First-principles data

r²SCAN run on monoclinic TiCrBaF7 (Cc) finished: computed electronic band gap = 0.89 eV
r²SCAN run on orthorhombic TaHfAs (Pnma) finished: G-modulus = 94 GPa, Young's modulus of elasticity = 240 GPa